compound & space group & case & method & result \\
\hline
AuPS4 & P42/mcm & - & DFT-r2SCAN & heat of formation -0.20 eV per atom \\
černýite (copper cadmium tin sulphide) & - & - & r2SCAN+rVV10 & heat of formation -0.53 eV per atom \\
Cu2WTa2Si2 & I4/mmm, tetragonal & - & DFT-PBE & atomic volume 14.5 Å^3/atom \\
MoSiN2 & I-42d, tetragonal & spin-paired calculation & r2SCANh & heat of formation -0.35 eV per atom \\
stannite SnCdCu2Te4 & - & - & r2SCAN+rVV10 & net magnetic moment μ 0.00 μ_B/atom \\
CdBiO2I & Cmcm, orthorhombic & - & r2SCAN+rVV10 & density 7.74 g cm⁻³; energy relative to competing phases 25 meV atom⁻¹; cohesive energy of the solid 3.37 eV per atom \\
Cs2PbF6 & P-3m1 & - & r2SCAN+rVV10 & net magnetic moment μ 0.00 μ_B/atom \\
ScNa3I6 & P-31c, trigonal & - & r2SCAN+rVV10 & heat of formation -1.43 eV per atom \\
Sr2RhH5 & I4mm & - & QSGW & smallest direct gap from quasiparticle self-consistent GW 2.15 eV \\
Be2CoMnO4 & Pc & - & r2SCAN+U & max. AM spin splitting 0.13 eV; mean altermagnetic band splitting 0.025 eV; energy of the lowest non-altermagnetic order relative to the lowest altermagnetic order 7.5 meV per magnetic atom \\
NbMgNa3O5 & P1, triclinic & - & DFT-HSE06 & calculated minimum direct band gap 5.58 eV \\
Eu4Sb2O & I4/mmm, tetragonal & - & DFT-r2SCAN & maximum atomic magnetic moment μ_max 6.83 Bohr magnetons; saturation magnetic polarisation Js 1.63 T; absolute DOS spin polarization at EF 100 %; lowest energy among non-FM spin configurations, referenced to FM 5 meV per magnetic atom \\